First-principles data

GaInF₄ (space group C2/c) was studied in r2SCAN, where its mean distance from the Ga site to its 6 nearest neighbours equals 1.902 Å. Within PBEsol, Ge₂BiGaSe₅ (space group Cm) is found to have a mean distance from the Ga site to its 6 nearest neighbours of 2.792 Å. Within r²SCAN+rVV10, Ga₃BiSeTe₅ (space group Cm) is found to have a mean distance from the Ga site to its 6 nearest neighbours of 2.926 Å. Li₅GaO₄ (space group P2/m) was studied in HSE06, where its mean distance from the Ga site to its 6 nearest neighbours equals 2.061 Å. Ga₂InSbTe₆ (space group Cm) was studied in r²SCAN+D3(BJ), where its mean distance from the Ga site to its 6 nearest neighbours equals 3.025 Å. Within r2SCAN, InGaSb₂ (space group P2/m) is found to have a mean distance from the Ga site to its 6 nearest neighbours of 2.909 Å. Within r²SCAN+D3(BJ), GaSb3SeTe5 (space group Pm) is found to have a mean distance from the Ga site to its 6 nearest neighbours of 2.963 Å. Within r2SCAN, GaVO₄ (space group C2/m) is found to have a mean distance from the Ga site to its 6 nearest neighbours of 1.973 Å. Within r2SCAN, CaGa₂O₄ (space group P2₁/m) is found to have a mean distance from the Ga site to its 6 nearest neighbours of 1.992 Å. Within PBEsol, Ga₂GeTe₄ (space group C2/m) is found to have a mean distance from the Ga site to its 6 nearest neighbours of 2.928 Å. GaSbTe3 (space group P21/m) was studied in r2SCAN, where its mean distance from the Ga site to its 6 nearest neighbours equals 2.917 Å. GaSbO4 (space group C2/m) was studied in r2SCAN, where its mean distance from the Ga site to its 6 nearest neighbours equals 2.005 Å.